First-principles data

CH₂C(CH)OH* → CH₂C(CH)O* + H* on Pt(111)
functional: rev-vdW-DF2
remark: this method missed its lab check
intrinsic activation energy of the surface step, from the adsorbed reactant: 0.86 eV

reaction Hf(Cp)* → Hf* + (Cp)* on Hf/N-terminated HfN(100)
functional: rev-vdW-DF2
remark: this method missed its lab check; the program warned about an electronic state; the saddle has no imaginary mode on a rigid slab; close to its periodic image, so may depend on the cell's size; a much lower path may exist
intrinsic activation energy of the surface step, from the adsorbed reactant: 1.62 eV